{"formula": "GeSeS", "sg": "I2_12_12_1", "xc": "PET-OMat-S (machine-learned potential)", "formation energy [eV/atom]": -0.29}
{"formula": "PbTa3C2Ge2", "sg": "Cmm2", "xc": "PBE", "formation energy [eV/atom]": 0.48}
{"formula": "spinel cadmium selenochromite", "sg": "Fd-3m", "xc": "LDA", "remark": "doubtful: it includes the strain energy of another functional's geometry", "formation energy [eV/atom]": -0.49}
{"formula": "HgZnCu4Si2Se8", "sg": "C2", "xc": "PET-OMAD-S (machine-learned potential)", "formation energy [eV/atom]": -0.32}
{"formula": "Hf3Mo2WN6", "sg": "P-62m", "xc": "PBE", "remark": "doubtful: it includes the strain energy of another functional's geometry", "formation energy [eV/atom]": -0.83}
{"formula": "Nb2CN", "sg": "P3m1", "xc": "PBE", "formation energy [eV/atom]": -0.39}
{"formula": "Ga3Ge2", "sg": "R-3m", "xc": "PET-OMAD-S (machine-learned potential)", "formation energy [eV/atom]": 0.12}
{"formula": "NiO8ICl", "sg": "R3", "case": "freestanding sheet, 1 layer", "xc": "r²SCAN+rVV10", "formation energy [eV/atom]": -0.22}
{"formula": "SrHfBi6", "sg": "P4/mmm", "xc": "PET-OMat-S (machine-learned potential)", "formation energy [eV/atom]": -0.11}
{"formula": "Ni2CoSi6", "sg": "I4/mmm", "xc": "PET-OMat-S (machine-learned potential)", "formation energy [eV/atom]": -0.41}
{"formula": "ordered Mg0.5Zn0.5Cl2", "sg": "P2/m", "xc": "PBE+D3", "remark": "doubtful: it includes the strain energy of another functional's geometry", "formation energy [eV/atom]": -1.57}
{"formula": "ordered Ta0.5Nb0.5N", "sg": "P-3m1", "xc": "WC", "remark": "doubtful: it includes the strain energy of another functional's geometry", "formation energy [eV/atom]": -1.37}
{"formula": "Pt2Sn2S3Se3Te2", "sg": "Pm", "xc": "PBE", "remark": "doubtful: it includes the strain energy of another functional's geometry", "formation energy [eV/atom]": -0.32}
{"formula": "Al6NiRh3RuIr", "sg": "Fmmm", "xc": "PBE", "formation energy [eV/atom]": -0.93}
{"formula": "TiHfZr2Ge4Si4", "sg": "C2", "xc": "vdW-DF-C09", "remark": "doubtful: it includes the strain energy of another functional's geometry", "formation energy [eV/atom]": -0.56}
{"formula": "In2GaSe3", "sg": "Cm", "case": "sheet, 1 layer", "xc": "PBE+D3(BJ)", "formation energy [eV/atom]": -0.42}